Simulation summary

Li3S3SeTa (R3m) by r2SCAN+rVV10 => distance to the next valence band 0.00 eV
YAlSn2 intermetallic (P4/mmm) by r2SCAN meta-GGA => electrons per atom (filled shells, Sn 5p) 2.5, band centre from the Fermi level (filled shells, Sn 5p) -3.33 eV
Au2ZnSn2 intermetallic (P21/m) by r2SCAN meta-GGA => width of hyperbolic range 0.00 eV, mean interband ε2 from 800 to 2500 nm 71
Y2MgTe4 (Fd-3m) by r2SCAN+rVV10 => electrons per atom (filled shells, Y 4d) 1.8, electrons per atom (filled shells, Te 5s) 1.7, band centre from the valence band top (filled shells, Te 5s) -10.29 eV, electrons per atom (filled shells, Te 5p) 4.8, band centre from the valence band top (filled shells, Te 5p) -1.85 eV